DFT results

compound; symmetry; method; interband onset [eV]; sunlight absorbed by an opaque piece [%]; daylight through a 10 nm film [%]; width of hyperbolic range [eV]; mean interband ε2 from 800 to 2500 nm
lithium neodymium antimonide Li₃NdSb₂; P3̄m1; r²SCAN; 0.93; 59; 36; 0.00; 4.7
Ru2Sn3; Pcca; r²SCAN; 0.83; 50; 21; 0.00; 12
barium indium lead phosphide Ba₂InPbP; P2₁/m; r2SCAN+rVV10; 0.53; 59; 38; 0.00; 12
AuAsTeO₆; P3̄1c; r²SCAN; 0.58; 85; 81; 0.00; 1.7